Crystal  Symmetry  System  Functional  Remark  Result
hexagonal Al1 P1  P63/mmc  -  PBE  -  N(E) within ~0.2 eV of E_F 0.149 states/eV per atom
tetragonal N2 Sc1 Y1  P4/mmm  cell parameters taken from ScInN2  PBEsol  doubtful  N(E) within ~0.2 eV of E_F 0.032 states/eV per atom
orthorhombic Mn2 Nb2 Sc1 Ta1  Imm2  under 15 GPa  revPBE  -  N(E) within ~0.2 eV of E_F 0.704 states/eV per atom
tetragonal Al1 As2 Tl1  P4/mmm  -  PBEsol  -  N(E) within ~0.2 eV of E_F 0.387 states/eV per atom
SiGe  P63/mmc  at 2 GPa  PBEsol  -  N(E) within ~0.2 eV of E_F 0.361 states/eV per atom; mean Fermi velocity ⟨v_F⟩ 11.17 10⁵ m/s; relative enthalpy (H − H_wurtzite) 191.2 meV per atom
orthorhombic In1 P1 Pt2  Pmn21  -  r²SCAN  -  N(E) within ~0.2 eV of E_F 0.288 states/eV per atom
hexagonal Mn2 S1 Se1  P-6m2  +2% [1-100] uniaxial strain, lateral dimensions fixed  PBEsol  doubtful  N(E) within ~0.2 eV of E_F 0.180 states/eV per atom; mean Fermi velocity ⟨v_F⟩ 3.091 10⁵ m/s
tetragonal Fe2 Pd3 Pt3  P4mm  (001) plane strained biaxially by -2.25%  LDA  -  N(E) within ~0.2 eV of E_F 1.196 states/eV per atom; spin polarisation of the electronic states near the Fermi level -40.09 %; highest spin moment of any atom 3.207 μB
trigonal C1 Nb1 W1  P3m1  cell parameters taken from TaNbC  WC  -  N(E) within ~0.2 eV of E_F 0.394 states/eV per atom; mean Fermi velocity ⟨v_F⟩ 6.058 10⁵ m/s
Ru3Co2Ni  P-3m1  -  r²SCAN  -  N(E) within ~0.2 eV of E_F 1.002 states/eV per atom; spin polarisation of the electronic states near the Fermi level 22.14 %; highest spin moment of any atom 2.035 μB
trigonal Ir1 Ru3  P-3m1  (11-20) plane strained biaxially by +1%  vdW-DF-cx  -  N(E) within ~0.2 eV of E_F 0.863 states/eV per atom
orthorhombic Hf1 Li1 Zr2  Pmm2  under 6 GPa  PBEsol  -  N(E) within ~0.2 eV of E_F 1.122 states/eV per atom
La2AlAs3  P-6m2  -  PBE+D3(BJ)  -  N(E) within ~0.2 eV of E_F 0.492 states/eV per atom
antiperovskite Sc3InB  Pm-3m  -  AM05  -  N(E) within ~0.2 eV of E_F 1.071 states/eV per atom
tetragonal BaFe2As2  I4/mmm  +1.2% biaxial strain in the (001) plane  LDA  -  N(E) within ~0.2 eV of E_F 0.604 states/eV per atom
MoReS4  -  sheet, -0.75% biaxial strain in its plane  LDA  -  N(E) within ~0.2 eV of E_F 0.471 states/eV per atom; strain energy per atom 0.913 meV per atom; avg. in-plane σ_2D (tension > 0) -0.963 N/m
tetragonal In1 Ni3  I4/mmm  -  PBEsol  doubtful  N(E) within ~0.2 eV of E_F 1.068 states/eV per atom
tetragonal Ni1 Pt1 Si2  P4mm  +3% [100] uniaxial strain, lateral dimensions fixed  r²SCAN  -  N(E) within ~0.2 eV of E_F 0.253 states/eV per atom; mean Fermi velocity ⟨v_F⟩ 5.760 10⁵ m/s; strain energy per atom 7.562 meV per atom; uniaxial stress (tension positive) 6.095 GPa
tetragonal Bi2 In5 P3  I-4m2  cell parameters taken from In5P3Sb2  r²SCAN  doubtful  N(E) within ~0.2 eV of E_F 0.015 states/eV per atom
orthorhombic N2 Nb1 V1  Pmm2  -  r²SCAN  -  N(E) within ~0.2 eV of E_F 0.107 states/eV per atom
Ta3Ge4Si2  C2  +1.5% shear strain between [010] and [001]  r²SCAN  -  N(E) within ~0.2 eV of E_F 0.360 states/eV per atom; strain energy per atom 1.356 meV per atom; shear stress component 1.900 GPa
rhombohedral C1 Ge1 Sn2  R3m  uniaxially strained by +2% along [1-100]  LDA  -  N(E) within ~0.2 eV of E_F 0.165 states/eV per atom; mean Fermi velocity ⟨v_F⟩ 4.228 10⁵ m/s; strain energy per atom 2.342 meV per atom; uniaxial stress (tension positive) 1.752 GPa
CsCl-type CoAl  -  -  WC  -  N(E) within ~0.2 eV of E_F 0.412 states/eV per atom; mean Fermi velocity ⟨v_F⟩ 2.947 10⁵ m/s
CsCl-type SnSb  Pm-3m  -  vdW-DF-cx  -  N(E) within ~0.2 eV of E_F 0.595 states/eV per atom; total-energy difference E − E_P6/mmm 25.96 meV per atom
trigonal Co1 Cu1  P3m1  cell parameters taken from RhCo  r²SCAN  -  N(E) within ~0.2 eV of E_F 0.567 states/eV per atom; mean Fermi velocity ⟨v_F⟩ 4.775 10⁵ m/s; spin polarisation of the electronic states near the Fermi level -47.25 %; highest spin moment of any atom 1.948 μB
orthorhombic Al4 Cu2 Ir1 Ni1  Pmm2  cell parameters taken from IrPt2NiAl4  LDA  -  N(E) within ~0.2 eV of E_F 0.331 states/eV per atom
rhombohedral Mo2 P1 Te2  R-3m  -  PBE+D3(BJ)  -  N(E) within ~0.2 eV of E_F 0.957 states/eV per atom; spin polarisation of the electronic states near the Fermi level 34.03 %; highest spin moment of any atom 0.288 μB
CrFeCl4  Cm  +2.4% biaxial strain in the (001) plane  LDA  -  N(E) within ~0.2 eV of E_F 0.793 states/eV per atom; spin polarisation of the electronic states near the Fermi level -45.69 %; highest spin moment of any atom 3.427 μB; strain energy per atom 6.715 meV per atom; half-trace of the in-plane stress tensor (compression negative) 2.219 GPa
orthorhombic Si2 Ti1 Zr1  Pmc21  -  LAK  -  N(E) within ~0.2 eV of E_F 0.255 states/eV per atom
monoclinic Ge1 Pt2 Si1  P21  cell parameters taken from Co2GeSi  PBE  -  N(E) within ~0.2 eV of E_F 0.283 states/eV per atom
monoclinic Co1 Ni2 Pt1 Si4  Pm  cell parameters taken from PtPdNi2Si4  LDA  -  N(E) within ~0.2 eV of E_F 0.315 states/eV per atom
trigonal B2 In1 N2 P1  P3m1  -  r²SCAN+D3(BJ)  -  N(E) within ~0.2 eV of E_F 0.120 states/eV per atom